| crystal | symmetry | case | method | remark | result |
|---|---|---|---|---|---|
| Sr2MoO5 | P1 | holes | r2SCAN+SOC | The holes are so heavy that they may hop rather than move in bands, which the calculation assumes | peak thermoelectric power factor per relaxation time at 300 K 7.4 ×10¹⁰ W/(m K² s); peak thermoelectric power factor per relaxation time at 600 K 7.1 ×10¹⁰ W/(m K² s); peak thermoelectric power factor per relaxation time at 900 K 6.5 ×10¹⁰ W/(m K² s) |
| rhombohedral FeBr3 | R-3, no. 148 | calculated at 300 K | r2SCAN+U+rVV10 | - | κL along a 3.1 W m⁻¹ K⁻¹; lattice thermal conductivity κl in the b direction 3.1 W m⁻¹ K⁻¹; lattice thermal conductivity along the c axis 0.67 W m⁻¹ K⁻¹ |